{"formula": "the reaction HCOOH* → COOH* + H* on Ir(211) precovered with 12.8 F per nm²", "case": "1.09 nm² cell", "xc": "optB88-vdW//rev-vdW-DF2", "remark": "the same calculation in rev-vdW-DF2 missed its lab check on clean surfaces' barriers; the layer rearranges into a higher form than its reference, and a lower one may exist", "activation barrier from the adsorbed reactant [eV]": 1.50, "reverse activation barrier from the separately adsorbed products [eV]": 1.41}
{"formula": "reaction Rh(C2H4)2(acac)* → Rh(CH3C(O)CHC(CH2)O)(C2H4)2* + H* on Rh(111) precovered with 5.1 C2H5 per nm²", "case": "1.57 nm² cell, acac: acetylacetonate", "xc": "r2SCAN+rVV10//rev-vdW-DF2", "remark": "the same calculation in rev-vdW-DF2 missed its lab check on clean surfaces' barriers; the barrier may be too high, as the path starts above the reactants' lowest state; the slab's lower magnetic state isn't used", "activation barrier from the adsorbed reactant [eV]": 1.30, "energy of the transition state relative to the gas-phase reactant [eV]": 0.51}
{"formula": "*SiH(CH3)3 → *SiH(CH3)2 + *CH3 on Mo(110) (CH3 precoverage 7.1 nm⁻²)", "case": "simulation cell of 1.12 nm² in the surface plane", "xc": "optB88-vdW//rev-vdW-DF2", "remark": "the same calculation in rev-vdW-DF2 missed its lab check on clean surfaces' barriers; the layer rearranges into a higher form than its reference, and a lower one may exist; only an estimate, as no saddle converged", "activation barrier from the adsorbed reactant [eV]": 2.37, "energy of the transition state relative to the gas-phase reactant [eV]": 1.92, "energy of the transition state less that on the clean surface, both relative to the gas [eV]": 1.53}
{"formula": "reaction Ru(dmpd)2* → Ru(dmpd)* + dmpd* on Ru(10-15) precovered with 5.9 CO per nm²", "case": "1.69 nm² cell, dmpd: 2,4-dimethylpentadienyl", "xc": "optB88-vdW//rev-vdW-DF2", "remark": "the same calculation in rev-vdW-DF2 missed its lab check on clean surfaces' barriers; a lower path may have been missed; DFT didn't follow the whole path", "activation barrier from the adsorbed reactant [eV]": 0.01}